DFT results

## B3O15P3PbSr2 (No. 5)
PBEsol results
remark: doubtful
hole effective mass (harmonic mean over directions): 1.625 m_e

## La4O8Pt (No. 65), in the La4NiO8 lattice
PBEsol results
average electron effective mass: 0.55 m_e